DFT results

Within r2SCAN+rVV10, Sb substituting for As (site 3 of 3) in Sr2PdNi3As4 (P-4m2) (25% Sb) is found to have an average DOS within approximately ±0.4 eV of the Fermi level of 0.563 states/eV per atom.
Within r2SCAN+rVV10, Ti<sub>8</sub>FeCo<sub>7</sub> (Cmmm) (middle dopant pair) is found to have an average DOS within approximately ±0.4 eV of the Fermi level of 0.571 states/eV per atom, a spin polarisation in the vicinity of the Fermi level of 61.11 %, a total magnetization of the cell of 12.38 μB and a max. atomic spin moment m<sub>s</sub> of 1.429 μB.